DFT results

GaIn3P3As (Pm), at 2 GPa by N12-SX → cell volume per atom 24.1 Å3/atom
Sc4La4SeS (C2/m), on the lattice of La4Al4SeS by DFT-PBEsol → frequency of the lowest Γ-point optical mode (negative values denote imaginary frequencies) -49.50 1/cm
CsRbGeCl4 (I4mm) by DFT (LDA) (remark: without LO-TO splitting) → top zone-centre optical mode 215 1/cm
Li3PS4 (P-43m) by SevenNet-0 (machine-learned potential) → heat of formation -0.94 eV/atom
Cs2NaZnF6 (Fm-3m), at 16 GPa by DFT-HSE06 → calculated band-gap energy 0.00 eV
MgCa2S3 (P-3m1) by HLE17 → hole eff. mass (directional harmonic avg.) 0.668 mₑ
Sc2YLi3S3Te3 (P31m) by DFT-PBEsol (remark: without LO-TO splitting) → top zone-centre optical mode 389 1/cm
rock salt SrO, +2.25% uniaxial strain along [001] by DFT-PBEsol → strain-induced change in total energy 3.860 meV atom⁻¹, tension-positive uniaxial stress 3.201 GPa
Pd2KP2 (I4/mmm) by DFT-PBEsol → cell volume per atom 20.6 Å3/atom
TaV2N (C2/m) by MACE-MPA-0 (machine-learned potential) → cell volume per atom 12.3 Å3/atom
AgBi3S6 (P-1), -0.8% uniaxial strain along [010] by PET-OMat-S (machine-learned potential) → strain-induced change in total energy 0.354 meV atom⁻¹, tension-positive uniaxial stress -0.534 GPa
Rb2TeBr4I2 (C2/m), on the lattice of K2TeBr4I2 by DFT-PBEsol (remark: without LO-TO splitting) → top zone-centre optical mode 192 1/cm
MoTa2N3 (R32) by DFT-PBEsol → B_0 366 GPa
Zn3Ag (I4/mmm) by HSE03+SOC → calculated band-gap energy 0.00 eV; vs lab value: Ag0.25Zn0.75 (alloy, P63/mmc): band gap 0 eV (a metal, no gap)
CoNi2In3 (P4/mmm) by DFT-HSE06 → calculated band-gap energy 0.00 eV
CsK3Ag2As2 (Pm) by DFT-r2SCAN → crystallographic density D_x 4.026 g cm⁻³, mean nearest-neighbour (NN) spacing 3.010 angstrom, lattice constant a 6.346 angstrom, lattice parameter b 6.106 angstrom, cell length c 6.774 angstrom, ∠(a, c) of the conventional cell 104.6 °
In2B2P3Sb (R3m) by DFT-r2SCAN → crystallographic density D_x 4.794 g cm⁻³, mean nearest-neighbour (NN) spacing 2.187 angstrom, lattice constant a 3.817 angstrom, cell length c 38.36 angstrom, average first-shell bond length around the In site 2.467 angstrom
Al2Ir3Mn (P-3m1) by DFT (LDA) → mean density of states in a window of roughly ±0.4 eV centred on E_F 0.362 states/eV per atom, spin polarisation in the vicinity of the Fermi level 69.71 %, maximum local spin moment 3.447 μB
PtRu (Pm-3m), on the lattice of RuAl by DFT-PBEsol → mean density of states in a window of roughly ±0.2 eV centred on E_F 1.196 states/eV per atom, average Fermi velocity 4.589 10⁵ m/s
MoCaAsO6 (P312), on the lattice of BaMoAsO6 by vdW-DF2 → calculated band-gap energy 0.00 eV
Cd4MgSe2Te3 (R3m) by vdW-DF2 (remark: without LO-TO splitting) → top zone-centre optical mode 246 1/cm
Sc2HgSe2Te2 (C2), on the lattice of HgGa2Se2Te2 by PET-OMat-S (machine-learned potential) → frequency of the lowest Γ-point optical mode (negative values denote imaginary frequencies) 20.21 1/cm
AlSiP (Cm) by DFT-PBEsol → cell volume per atom 20.4 Å3/atom
TaNb3Ti2C3 (P3m1) by DFT-HSE06 → calculated band-gap energy 0.00 eV
RhWO4 (Cmmm) by DFT-r2SCAN → B_0 257 GPa
Cu2MgCa3 (P4/mmm) by BEEF-vdW → mean density of states in a window of roughly ±0.4 eV centred on E_F 0.751 states/eV per atom
GaInCu2S4 (I-4), +1.5% uniaxial strain along [110] by DFT-r2SCAN → strain-induced change in total energy 1.211 meV atom⁻¹, tension-positive uniaxial stress 1.298 GPa
TeN2 (Fd-3m) by PET-OMAD-S (machine-learned potential) (remark: without LO-TO splitting) → top zone-centre optical mode 862 1/cm
Ca2Cu2SbAs (Imma) by r²SCAN+SOC → mean density of states in a window of roughly ±0.4 eV centred on E_F 0.094 states/eV per atom, excess enthalpy over a mechanical mixture of P4/nmm CaCuAs and P4/nmm CaCuSb 12.37 meV atom⁻¹
Bi2Ca2SrBaO (I4mm) by DFT-r2SCAN → hole eff. mass (directional harmonic avg.) 0.233 mₑ
MnNi2Ga (P4/mmm) by DFT-PBEsol → total magnetic moment per atom 1.06 μB per atom; vs lab value: MnNi2Ga (phase not stated): saturation moment per atom 1.04 μB (ground-state moment)
PtRh3 (Pm-3m) by RPA@r²SCAN → ΔE relative to I4/mmm 17.87 meV atom⁻¹